Computed values

crystal & functional & d(Ti–I) of the broken bond in the product [Å] & Ti–I Mayer bond order in the product (broken bond) & d(Ti–Si) of the new bond in the product [Å] & Mayer bond order between the newly bonded Ti and Si atoms in the product & d(Si–I) of the new bond in the product [Å] & Mayer bond order between the newly bonded Si and I atoms in the product \\
\hline
the gas-phase insertion TiI4 + SiHCl → Ti(SiHClI)I3 & ωB97X-D3(BJ) & 3.98 & 0.07 & 2.49 & 0.91 & 2.42 & 1.15 \\